Computed values

crystal & symmetry & functional & real part of the relative permittivity at 633 nm & Im(ε) at 633 nm \\
\hline
orthorhombic La$_2$RuSi$_3$ & Fmmm, no. 69 & r²SCAN & 4.6 & 16 \\
hexagonal Ni$_6$Si$_2$B & P-62m, no. 189 & r²SCAN & 4.4 & 21 \\
rhombohedral Sc$_4$Rh$_2$CuZn & R-3m, no. 166 & r²SCAN & -1.0 & 8.3 \\
In3Sn2 & R-3m & r²SCAN & -42 & 21 \\
tetragonal Ca$_2$MgRh$_2$ & P4/mbm, no. 127 & r²SCAN & 0.65 & 19 \\
monoclinic Nb$_5$C$_2$ & C2/c, no. 15 & r²SCAN & 2.4 & 23 \\
tetragonal Sc$_2$ZrRh$_3$ & P4/mmm, no. 123 & r²SCAN & -3.4 & 12 \\
rhombohedral Y$_8$PtTe$_4$S$_3$ & R-3m, no. 166 & r²SCAN+rVV10 & 0.28 & 8.3 \\
tetragonal BaPt$_2$Zn$_4$ & P4$_2$/mnm, no. 136 & r²SCAN & 1.5 & 24 \\
orthorhombic Zr$_4$Ni$_3$Pt & Pmm2, no. 25 & r²SCAN & 0.25 & 20 \\
orthorhombic La$_2$Pd$_2$Pt & Immm, no. 71 & r²SCAN & 1.9 & 14 \\
orthorhombic Ca$_2$ZnSb$_2$ & Ibam, no. 72 & r²SCAN+rVV10 & 18 & 7.3 \\
ThCoGe & Cmcm & r²SCAN & 1.9 & 13 \\
Tb5S7 & C2/m & r²SCAN & 4.3 & 1.2 \\
NdIr2Ge2 & P4/nmm & r²SCAN & 0.64 & 17 \\
tetragonal Fe$_7$SnN$_2$ & P4/mmm, no. 123 & r²SCAN & 2.3 & 23 \\
monoclinic Sc$_3$In$_2$Te$_6$ & C2/m, no. 12 & r²SCAN+rVV10 & 16 & 9.3 \\
orthorhombic Y$_2$SnAs & Cmcm, no. 63 & r²SCAN+rVV10 & 8.4 & 9.9 \\
monoclinic Mg$_8$RhBi$_2$ & C2/m, no. 12 & r²SCAN & 0.35 & 24 \\
monoclinic MgRh$_2$Ge$_2$ & P2$_1$/m, no. 11 & r²SCAN & 5.5 & 15 \\
Ta2Ni9Zn & P4/mmm & r²SCAN & 4.8 & 35 \\
Ta2NbAlB8 & P6/mmm & r²SCAN & -5.6 & 21 \\
hexagonal Sc$_3$IrGa$_2$Al$_3$ & P-62m, no. 189 & r²SCAN & 9.3 & 25 \\
Ti5NbIr6 & Immm & r²SCAN & 15 & 34 \\
orthorhombic LaY$_3$Bi$_4$ & Cmmm, no. 65 & r²SCAN+rVV10 & 10 & 13 \\
orthorhombic ZrPd$_3$Ge$_2$ & Pmc2$_1$, no. 26 & r²SCAN & 3.6 & 17 \\
cubic ScAgAuZn & F-43m, no. 216 & r²SCAN & -7.2 & 6.8 \\
orthorhombic Sc$_5$Ir$_6$Al & Immm, no. 71 & r²SCAN & -6.8 & 15 \\
orthorhombic La$_4$AsP$_2$O & Cmcm, no. 63 & r²SCAN+rVV10 & 9.5 & 5.5 \\
tetragonal Rh$_3$PdPt$_4$ & I4/mmm, no. 139 & r²SCAN & -25 & 26 \\
tetragonal Ni$_4$CuAl$_5$ & P4/mmm, no. 123 & r²SCAN & 5.5 & 11 \\
Ho3Ni6Si2 & Im-3m & r²SCAN & -13 & 28 \\